r²SCAN predicts that MnCo₅Al₄(112̄0) surface (R3̄m, #166) has a surface energy of 2.36 J/m2.

r²SCAN gives MnFe₃Si₄(213̄1) surface (R3, #146) a surface energy of 2.14 J/m2.